isolated neutral Al–Hf diatomic system, lowest state found, referenced to the free atoms; scalar-relativistic MP2 (remark: not checked against measurements); interatomic potential at 0.7 Å: 425.1 eV; interatomic potential at 0.8 Å: 265.6 eV
an isolated pair of neutral Rb and Cd atoms, lowest electronic state found, relative to the separate atoms; scalar-relativistic Hartree-Fock (remark: not checked against measurements); interatomic potential at 0.3 Å: 10587.5 eV; interatomic potential at 0.35 Å: 7214.5 eV; interatomic potential at 0.4 Å: 5106.3 eV; interatomic potential at 0.45 Å: 3593.2 eV; interatomic potential at 0.5 Å: 2604.5 eV; interatomic potential at 0.6 Å: 1485.1 eV
isolated neutral V–Y diatomic system, lowest state found, referenced to the free atoms; scalar-relativistic LDA (remark: not checked against measurements); interatomic potential at 2 Å: -2.438 eV; interatomic potential at 2.2 Å: -2.673 eV
isolated neutral Cl–Sn diatomic system, lowest state found, referenced to the free atoms; scalar-relativistic r2SCAN (remark: not checked against measurements); interatomic potential at 1.2 Å: 61.20 eV; interatomic potential at 1.3 Å: 40.48 eV; interatomic potential at 1.4 Å: 25.93 eV; interatomic potential at 1.5 Å: 15.77 eV; interatomic potential at 1.6 Å: 8.759 eV; interatomic potential at 1.8 Å: 0.818 eV
an isolated pair of neutral La and Lu atoms, lowest electronic state found, relative to the separate atoms; scalar-relativistic r2SCAN (remark: not checked against measurements); interatomic potential at 0.9 Å: 460.9 eV; interatomic potential at 1 Å: 291.2 eV
isolated neutral Mo–Pt diatomic system, lowest state found, referenced to the free atoms; scalar-relativistic MP2 (remark: not checked against measurements; lacks spin-orbit coupling, which matters here; far from CCSD(T), as second order isn't enough); interatomic potential at 1.6 Å: 8.146 eV; interatomic potential at 1.8 Å: -0.494 eV
an isolated pair of neutral Co and Rb atoms, lowest electronic state found, relative to the separate atoms; scalar-relativistic MP2 (remark: not checked against measurements); interatomic potential at 0.8 Å: 298.1 eV; interatomic potential at 0.9 Å: 172.0 eV; interatomic potential at 1 Å: 102.4 eV; interatomic potential at 1.1 Å: 61.90 eV; interatomic potential at 1.2 Å: 37.19 eV; interatomic potential at 2 Å: 0.285 eV
an isolated pair of neutral Na and Al atoms, lowest electronic state found, relative to the separate atoms; scalar-relativistic PBE0 (remark: not checked against measurements); interatomic potential at 1.4 Å: 9.053 eV; interatomic potential at 1.5 Å: 6.816 eV; interatomic potential at 1.6 Å: 5.161 eV; interatomic potential at 1.8 Å: 2.914 eV; interatomic potential at 2 Å: 1.504 eV; interatomic potential at 2.2 Å: 0.468 eV